| formula | symmetry | system | theory | result |
|---|---|---|---|---|
| (101) anatase titanium dioxide surface | I4_1/amd | 14.0 Å thick layer | HSE06 hybrid DFT | mean nearest-neighbor separation 1.864 Å; film thickness t from the outermost nuclear positions 12.76 Å; shortest interatomic distance 1.766 Å |
| Cu4 Pd5 V1 | P4/mmm | - | r2SCAN meta-GGA | N(E) within ~0.2 eV of E_F 0.498 states/eV per atom; spin polarization ratio near the Fermi energy 27.21 %; largest local spin magnetic moment μ_spin 1.680 μ_B |